Task: estimate the rev-vdW-DF2 result for ordered InP0.5As0.5(100) surface (space group Pmn21) (film thickness 10.6 Å).
Answer: ionisation energy 5.1 eV

Task: estimate the SOGGA result for SnCo2Zr2(101) surface (space group P4/mbm) (film thickness 11.9 Å).
Answer: electronic density of states near the Fermi level (within about 0.2 eV) 0.890 states/eV per atom